DFT results

Nb5Si3N [P63/mcm] / r²SCAN / crystal density: 7.14 g cm⁻³ / E$_{coh}$ per atom: 6.52 eV atom⁻¹ / density of states at the Fermi energy: 0.35 per eV per atom
HgSbAs [R3m] / r²SCAN+rVV10 / crystal density: 7.66 g cm⁻³ / formation energy ΔE$_{cp}$ relative to the most competing phases: 75 meV/atom / E$_{coh}$ per atom: 2.13 eV atom⁻¹ / density of states at the Fermi energy: 0.18 per eV per atom
WCaSr$_2$O$_6$ [Pmmn] / r²SCAN / crystal density: 5.77 g cm⁻³ / formation energy ΔE$_{cp}$ relative to the most competing phases: 65 meV/atom / E$_{coh}$ per atom: 6.06 eV atom⁻¹
AlPtGe [F$\bar{4}$3m] / r²SCAN / crystal density: 9.40 g cm⁻³ / formation energy ΔE$_{cp}$ relative to the most competing phases: 55 meV/atom / E$_{coh}$ per atom: 5.07 eV atom⁻¹ / density of states at the Fermi energy: 0.34 per eV per atom
Ti$_3$CrTe$_8$ [R$\bar{3}$m] / r²SCAN+rVV10 / crystal density: 6.03 g cm⁻³ / formation energy ΔE$_{cp}$ relative to the most competing phases: 13 meV/atom / E$_{coh}$ per atom: 3.92 eV atom⁻¹ / density of states at the Fermi energy: 0.29 per eV per atom
weberite-type TaDy$_3$O$_7$ [C222$_1$] / r²SCAN / crystal density: 8.89 g cm⁻³ / formation energy ΔE$_{cp}$ relative to the most competing phases: -11 meV/atom
Hf$_2$Ba$_3$Se$_7$ [I4/mmm] / r²SCAN+rVV10 / crystal density: 6.18 g cm⁻³ / formation energy ΔE$_{cp}$ relative to the most competing phases: 50 meV/atom / E$_{coh}$ per atom: 5.22 eV atom⁻¹
La$_4$As$_3$Se [I4/mmm] / r²SCAN+rVV10 / crystal density: 6.14 g cm⁻³ / formation energy ΔE$_{cp}$ relative to the most competing phases: 1 meV/atom / E$_{coh}$ per atom: 5.59 eV atom⁻¹ / density of states at the Fermi energy: 0.25 per eV per atom
α-MnMoO4-type chromium vanadate / r²SCAN+U / crystal density: 3.93 g cm⁻³ / formation energy ΔE$_{cp}$ relative to the most competing phases: 12 meV/atom
Ru5Rh4 [I4/mmm] / PBEsol / crystal density: 12.61 g cm⁻³ / formation energy ΔE$_{cp}$ relative to the most competing phases: 40 meV/atom / density of states at the Fermi energy: 0.88 per eV per atom
GaMg$_2$AgTe$_4$ [I$\bar{4}$2m] / r²SCAN+rVV10 / crystal density: 4.81 g cm⁻³ / formation energy ΔE$_{cp}$ relative to the most competing phases: 14 meV/atom / E$_{coh}$ per atom: 3.12 eV atom⁻¹
Hf3GaN [Cmcm] / PBEsol / crystal density: 12.82 g cm⁻³ / formation energy ΔE$_{cp}$ relative to the most competing phases: -48 meV/atom / density of states at the Fermi energy: 0.48 per eV per atom
AuK$_3$Ge$_4$ [Pmmn] / r²SCAN+rVV10 / crystal density: 4.24 g cm⁻³ / formation energy ΔE$_{cp}$ relative to the most competing phases: -47 meV/atom / E$_{coh}$ per atom: 3.15 eV atom⁻¹
BiTe [P-3m1] / vdW-DF-cx / crystal density: 8.25 g cm⁻³ / formation energy ΔE$_{cp}$ relative to the most competing phases: 4 meV/atom / density of states at the Fermi energy: 0.02 per eV per atom; vs experimental value: density 8.16 g/cm³ (tsumoite, hexagonal)
GdSiB [P$\bar{6}$m2] / r²SCAN+rVV10 / crystal density: 7.09 g cm⁻³ / formation energy ΔE$_{cp}$ relative to the most competing phases: 25 meV/atom / E$_{coh}$ per atom: 5.85 eV atom⁻¹ / density of states at the Fermi energy: 0.19 per eV per atom
InAu$_2$Pr [Fm$\bar{3}$m] / PBEsol / crystal density: 12.30 g cm⁻³ / formation energy ΔE$_{cp}$ relative to the most competing phases: -22 meV/atom / density of states at the Fermi energy: 0.37 per eV per atom
lead [Fm$\bar{3}$m] / r²SCAN / crystal density: 11.03 g cm⁻³ / formation energy ΔE$_{cp}$ relative to the most competing phases: -1 meV/atom / E$_{coh}$ per atom: 2.82 eV atom⁻¹ / density of states at the Fermi energy: 0.49 per eV per atom; vs experimental value: density 11.34 g/cm³ (at STP), cohesive energy 2.02 eV per atom (heat of atomization)
Sc$_6$N$_5$ [C2/m] / r²SCAN / crystal density: 4.09 g cm⁻³ / formation energy ΔE$_{cp}$ relative to the most competing phases: -16 meV/atom / E$_{coh}$ per atom: 6.38 eV atom⁻¹ / density of states at the Fermi energy: 0.20 per eV per atom
Cd$_4$MgO$_5$ [I$\bar{4}$] / r²SCAN / crystal density: 6.02 g cm⁻³ / formation energy ΔE$_{cp}$ relative to the most competing phases: 102 meV/atom / E$_{coh}$ per atom: 3.52 eV atom⁻¹
V$_{15}$Sr$_{24}$SbO$_{64}$ [R3m] / r²SCAN / crystal density: 4.52 g cm⁻³ / formation energy ΔE$_{cp}$ relative to the most competing phases: 10 meV/atom / E$_{coh}$ per atom: 5.93 eV atom⁻¹
anti-Ruddlesden-Popper Ca$_4$Sb$_2$O / r²SCAN / crystal density: 3.90 g cm⁻³ / E$_{coh}$ per atom: 4.18 eV atom⁻¹
Y3H2 [P-3m1] / r²SCAN+rVV10 / crystal density: 4.27 g cm⁻³ / formation energy ΔE$_{cp}$ relative to the most competing phases: 80 meV/atom / E$_{coh}$ per atom: 3.95 eV atom⁻¹ / density of states at the Fermi energy: 0.47 per eV per atom
Ba3YB9O18 [P63/m] / r²SCAN / crystal density: 3.87 g cm⁻³ / formation energy ΔE$_{cp}$ relative to the most competing phases: 8 meV/atom / E$_{coh}$ per atom: 6.71 eV atom⁻¹; vs experimental value: density 3.89 g/cm³ (calculated from X-ray cell)
zirconium silicon sulfide [P4/nmm] / r²SCAN+rVV10 / crystal density: 4.94 g cm⁻³ / formation energy ΔE$_{cp}$ relative to the most competing phases: -118 meV/atom / E$_{coh}$ per atom: 6.02 eV atom⁻¹ / density of states at the Fermi energy: 0.12 per eV per atom; vs experimental value: density 4.96 g/cm³ (tetragonal, calculated from X-ray cell)